Computed values

Within PET-OMat-S+D3(BJ) (machine-learned potential), a 2D sheet of Zr$_2$TiS$_3$Se$_3$ [No. 8] (1-layer) is found to have an energy of formation of -1.3 eV/atom.
Ti2TaNi2Al5 [P4/mbm] was studied in DFT-LDA (remark: doubtful: it includes the strain energy of another functional's geometry), where its energy of formation equals -0.4 eV/atom.
ordered Mg$_{0.4}$Cd$_{0.4}$Hg$_{0.2}$Se$_{0.2}$Te$_{0.8}$ [No. 8] was studied in hybrid DFT (HSE06), where its energy of formation equals -0.7 eV/atom.
V5FeC2 [Pmn21] was studied in SevenNet-0 (machine-learned potential), where its energy of formation equals -0.4 eV/atom.
ordered Hf$_{0.25}$Zr$_{0.75}$MoSi [No. 6] was studied in SCAN+rVV10 (remark: doubtful: it includes the strain energy of another functional's geometry), where its energy of formation equals -0.7 eV/atom.
Within hybrid DFT (HSE06), Ru$_3$Ir$_2$Co [No. 164] (remark: doubtful: it includes the strain energy of another functional's geometry) is found to have an energy of formation of 0.1 eV/atom.
Within hybrid DFT (HSE06), La$_4$Ag$_3$Sn [No. 139] (remark: doubtful: it includes the strain energy of another functional's geometry) is found to have an energy of formation of -0.4 eV/atom.
Within BEEF-vdW, a sheet of VSn2S4Se2 [C2/m] (1 layer) (remark: doubtful: it includes the strain energy of another functional's geometry) is found to have an energy of formation of -0.4 eV/atom.
Au$_7$In$_3$ [No. 165] was studied in PET-MAD-S 1.6 (machine-learned potential), where its energy of formation equals -0.1 eV/atom.
Ca$_3$Cu$_7$MgZn [No. 160] was studied in DFT (PBEsol), where its energy of formation equals -0.1 eV/atom.
Within DFT (r2SCAN), Y$_3$Fe$_4$B$_4$C$_3$ [No. 139] (remark: doubtful: it includes the strain energy of another functional's geometry) is found to have an energy of formation of -0.4 eV/atom.
Within DFT (r2SCAN), ZrFeNiSi$_2$ [No. 119] is found to have an energy of formation of -0.7 eV/atom.
MgAl$_2$Nb$_6$C$_3$ [No. 8] was studied in DFT (r2SCAN), where its energy of formation equals -0.5 eV/atom.
Within SCAN, V$_3$Se$_2$S$_2$ [No. 8] (remark: doubtful: it includes the strain energy of another functional's geometry) is found to have an energy of formation of -1.1 eV/atom.
Within DFT (PBEsol), ordered Sn$_{0.5}$Ge$_{0.5}$Se$_2$ [No. 112] is found to have an energy of formation of -0.2 eV/atom.
Within hybrid DFT (HSE06), Ca2MgAsSb [Cmc21] is found to have an energy of formation of -1.1 eV/atom.